* Y2ZnGeO6 in R3: r2SCAN+D3(BJ)-ATM volume per atom 11 Å³ per atom